Computed values

When interstitial Fe in B-Ta2O5 (space group C2/c) is calculated with HSE06 hybrid DFT, the minimum Fe–O interatomic distance in charge state +6 is 1.79 Å, the minimum Fe–O interatomic distance in charge state +3 is 1.91 Å, the minimum Fe–O interatomic distance in charge state +2 is 1.95 Å, the minimum Fe–O interatomic distance in charge state +1 is 1.99 Å and the minimum Fe–O interatomic distance in charge state 0 is 1.98 Å. We ran HSE06 hybrid DFT on a Fe-for-Hf substitution (Fe_Hf) in ZrHfO₄ (space group Cmmm) and found that its minimum Fe–O interatomic distance in charge state -1 is 2.06 Å, its displacement of Fe from the lattice site in charge state -1 is 0.00 Å, its minimum Fe–O interatomic distance in charge state -2 is 2.11 Å and its displacement of Fe from the lattice site in charge state -2 is 0.00 Å. When a Fe-for-Ba substitution (Fe_Ba) in tetragonal TiBaO₃ is calculated with r2SCAN meta-GGA (remark: the perfect host is probably unstable at 0 K), the minimum Fe–O interatomic distance in charge state +2 is 1.82 Å, the displacement of Fe from the lattice site in charge state +2 is 1.34 Å, the minimum Fe–O interatomic distance in charge state +1 is 1.85 Å, the displacement of Fe from the lattice site in charge state +1 is 1.44 Å, the minimum Fe–O interatomic distance in charge state 0 is 2.02 Å and the displacement of Fe from the lattice site in charge state 0 is 1.16 Å.